[r²SCAN+rVV10] a-SiO₂ with a surface OH coverage of 4.1 per nm², reaction O-[C10H23Si]* + Hf(NMe2)4 → O-Hf(NMe2)3* + [C10H23Si]NMe2 (Hf(NMe2)4 = tetrakis(dimethylamido)hafnium) at a full inhibitor layer of (dimethylamino)dimethyl(octyl)silane (bound by SiMe2(nOct)(NMe2) + H* → SiC10H23* + C2H7N; 2.8 per nm²), slab cell with a surface area of 1.45 nm² (remark: one patch of a glass that a learned potential made; the slab has a lower form): r‡(Si–N) for the reacting atoms = 1.96 Å, r‡(Hf–O) for the reacting atoms = 2.65 Å, r‡(Si–O) for the reacting atoms = 2.05 Å, r‡(Hf–N) for the reacting atoms = 2.25 Å